Computed values

formula	symmetry	system	theory	remark	result
orthorhombic perovskite BaTiO3	-	under uniaxial strain of +3% in the [010] direction	rigid-ion Morse (force field)	doubtful	energy relative to the unstrained cell 7.771 meV/atom; uniaxial stress, positive in tension 6.315 GPa
Hf2ZrNb2N5	I4mm	-0.8% biaxial strain in the (100) plane	PBE	doubtful	energy relative to the unstrained cell 2.594 meV/atom
MgZnO2	P3m1	-1.5% uniaxial strain along [1-100], other dimensions held	PBE	-	energy relative to the unstrained cell 1.830 meV/atom; uniaxial stress, positive in tension -2.894 GPa
rhombohedral PbTiS3	R3m, no. 160	under uniaxial strain of +1% in the [11-20] direction	LDA	-	energy relative to the unstrained cell 0.639 meV/atom; uniaxial stress, positive in tension 0.962 GPa
monoclinic Sc3YB2N6	Cm, no. 8	biaxially strained by -3% in the (100) plane, cell otherwise fixed	PET-OMAD-S (machine-learned potential)	-	energy relative to the unstrained cell 20.45 meV/atom; mean in-plane stress, positive in tension -7.906 GPa
Cd3ZnTe4	Cm	+3% biaxial strain in the (001) plane	bond-order (force field)	-	energy relative to the unstrained cell 11.32 meV/atom; mean in-plane stress, positive in tension 1.842 GPa
PtNiSi2	Pmn21	+1.6% biaxial strain in the (100) plane, other dimensions held	SevenNet-l3i5 (machine-learned potential)	-	energy relative to the unstrained cell 7.138 meV/atom; mean in-plane stress, positive in tension 5.038 GPa
monoclinic PbCdSnTe3	Cm, no. 8	+4.5% uniaxial deformation along [100], cell otherwise fixed	PET-OMat-S (machine-learned potential)	-	energy relative to the unstrained cell 4.288 meV/atom; uniaxial stress, positive in tension 0.890 GPa
Cr2VWMn4	R-3m	+2.25% biaxial strain in the (0001) plane, other dimensions held	PET-OMAD-S (machine-learned potential)	-	energy relative to the unstrained cell 19.22 meV/atom; mean in-plane stress, positive in tension 11.31 GPa
ZrPtS4	-	2D sheet, uniaxial Δa/a0 = +1.6% at fixed transverse dimensions, with a the shortest lattice vector	GFN1-xTB (tight binding)	-	energy relative to the unstrained cell 1.796 meV/atom; uniaxial stress, positive in tension 0.960 N/m
rhombohedral ScInN2	R-3m, no. 166	-1.2% biaxial strain parallel to (0001)	PET-OMAD-S (machine-learned potential)	-	energy relative to the unstrained cell 4.589 meV/atom; mean in-plane stress, positive in tension -5.278 GPa
TiSiO4	Cmmm	+1.5% uniaxial strain along [001]	rigid-ion Morse (force field)	-	energy relative to the unstrained cell 2.195 meV/atom; uniaxial stress, positive in tension 4.945 GPa
monoclinic Mn2PBr	Cm, no. 8	+2% uniaxial deformation along [100], cell otherwise fixed	PET-OMat-S (machine-learned potential)	doubtful: it relaxed to a cell whose proportions differ from the given one's by over 8%	energy relative to the unstrained cell 1.176 meV/atom; uniaxial stress, positive in tension 1.004 GPa
trigonal ScAlN2	P3m1, no. 156	-1.5% biaxial strain parallel to (0001)	r2SCAN	-	energy relative to the unstrained cell 4.414 meV/atom; mean in-plane stress, positive in tension -3.884 GPa
stannite Cu2ZnSnS4	-	under uniaxial strain of -0.8% in the [001] direction	r2SCAN	-	energy relative to the unstrained cell 0.234 meV/atom; uniaxial stress, positive in tension -0.435 GPa
B1 MgO	-	+1.2% biaxial strain parallel to (111)	RPBE	-	energy relative to the unstrained cell 3.018 meV/atom; mean in-plane stress, positive in tension 3.866 GPa
cubic AlSb	F-43m, no. 216	biaxially strained by +1.6% in the (001) plane, cell otherwise fixed	TPSS	-	energy relative to the unstrained cell 5.281 meV/atom; mean in-plane stress, positive in tension 1.746 GPa
orthorhombic In2TeS	Fmmm, no. 69	under uniaxial strain of +0.8% in the [001] direction	PBEsol	-	energy relative to the unstrained cell 0.087 meV/atom; uniaxial stress, positive in tension 0.303 GPa
gray selenium (Se)	-	under uniaxial strain of +1.6% in the [11-20] direction	optB88-vdW	-	energy relative to the unstrained cell 0.361 meV/atom; uniaxial stress, positive in tension 0.271 GPa
orthorhombic ZnBi	Pbca, no. 61	+4.5% biaxial strain parallel to (001)	PBEsol	doubtful	energy relative to the unstrained cell 21.98 meV/atom
CsCl-type NiAl	-	under uniaxial strain of -1% in the [110] direction	PET-OMat-S (machine-learned potential)	-	energy relative to the unstrained cell 0.713 meV/atom; uniaxial stress, positive in tension -1.900 GPa
TaGe2	P6222	+1% uniaxial strain along [0001], other dimensions held	SevenNet-0 (machine-learned potential)	-	energy relative to the unstrained cell 1.438 meV/atom; uniaxial stress, positive in tension 2.799 GPa
tetragonal MnFe2CoNi8	P4/mmm, no. 123	under uniaxial strain of -3% in the [001] direction	MEAM (force field)	-	energy relative to the unstrained cell 5.639 meV/atom; uniaxial stress, positive in tension -5.269 GPa
tetragonal Zn6S5Se	P-4m2, no. 115	+4.5% uniaxial deformation along [110], cell otherwise fixed	Stillinger-Weber (force field)	-	energy relative to the unstrained cell 13.07 meV/atom; uniaxial stress, positive in tension 4.569 GPa
BaSrTi2O6	P4mm	-0.8% biaxial strain in the (001) plane	PBE	-	energy relative to the unstrained cell 1.338 meV/atom; mean in-plane stress, positive in tension -2.026 GPa
tetragonal Hg2STe	P-4m2, no. 115	+0.5% biaxial strain parallel to (001)	MACE-MPA-0 (machine-learned potential)	-	energy relative to the unstrained cell 0.185 meV/atom; mean in-plane stress, positive in tension 0.186 GPa
orthorhombic ZnSb	Pbca	+1% uniaxial strain along [100]	MACE-MPA-0+D3(BJ) (machine-learned potential)	-	energy relative to the unstrained cell 0.400 meV/atom; uniaxial stress, positive in tension 0.530 GPa
monoclinic Sc2InAlN4	C2/m, no. 12	under uniaxial strain of +0.8% in the [100] direction	PBEsol	-	energy relative to the unstrained cell 0.777 meV/atom; uniaxial stress, positive in tension 2.811 GPa
Pb6CdZnSe8	P2/m	+1.5% biaxial strain in the (001) plane	GFN1-xTB (tight binding)	-	energy relative to the unstrained cell 2.756 meV/atom; mean in-plane stress, positive in tension 0.981 GPa
tetragonal AlPO4	I-4, no. 82	+2% biaxial strain parallel to (001)	PBEsol	-	energy relative to the unstrained cell 1.280 meV/atom; mean in-plane stress, positive in tension 0.651 GPa
tetragonal C3Si	P-4m2, no. 115	-1% biaxial strain parallel to (001)	RPBE	-	energy relative to the unstrained cell 3.110 meV/atom; mean in-plane stress, positive in tension -6.027 GPa
monoclinic SnSi2O6	C2, no. 5	-0.75% biaxial strain parallel to (001)	PET-OMAD-S (machine-learned potential)	-	energy relative to the unstrained cell 0.317 meV/atom; mean in-plane stress, positive in tension -0.452 GPa